Computed values

* TiTa3B4 in Pmm2: DFT (r2SCAN) magnetic moment 0.00 μB per atom
* CaAu3Ge in P4/nmm: r2SCAN+rVV10 magnetic moment 0.00 μB per atom
* Na2HfSi2O7 in P-1: DFT (r2SCAN) magnetic moment 0.00 μB per atom
* LaYIn6 in P4/mmm: DFT (r2SCAN) magnetic moment 0.00 μB per atom
* CuFeCr4Se8 in F-43m: DFT (r2SCAN) magnetic moment 0.50 μB per atom
* ilmenite-type MgSnO3 in R-3: PBE0 magnetic moment 0.00 μB per atom
* Pd2Te in Cmc21: DFT (r2SCAN) magnetic moment 0.00 μB per atom
* Ca3Cu2(AsO4)4 in P1: r2SCAN+U magnetic moment 0.00 μB per atom
* NaYP4O12 in C2/c: r2SCAN+rVV10 magnetic moment 0.00 μB per atom
* Nb3Rh in Pm-3n: DFT (r2SCAN) magnetic moment 0.00 μB per atom
* Nd5CoTe2 in I4/mcm: DFT (r2SCAN) (remark: 4f moments left out) magnetic moment 0.37 μB per atom
* La3Mg2TaO9 in P21/c: hybrid DFT (HSE06) magnetic moment 0.00 μB per atom
* Mg4CdSe5 in R3m: DFT (r2SCAN) magnetic moment 0.00 μB per atom
* sodium indium double tungstate (NaInW2O8) in P2/c: hybrid DFT (HSE06) magnetic moment 0.00 μB per atom
* V5InC2 in Immm: DFT (r2SCAN) magnetic moment 0.00 μB per atom
* Dy2ZrS5 in Pnma: DFT (r2SCAN) (remark: 4f moments left out) magnetic moment 0.00 μB per atom